DFT results

* 4H-silicon carbide (No. 186), defect pair of vanadium replacing silicon and a carbon self-interstitial, 4H polytype, charge 0, spin 1/2, on the quasi-cubic site of Si, about Cs symmetry, nucleus: C with 1 C at 1.34 Å, 2 Si at 1.85 Å and 1 V at 2.04 Å, 2.04 Å from the atom with the most spin: PBEsol on HSE06 geometries isotropic ¹³C hyperfine coupling a -12.5 MHz, axial ¹³C hyperfine coupling b (A∥ = a + 2b) 8.15 MHz, net spin on the atom (in its Voronoi cell) 0.062 electrons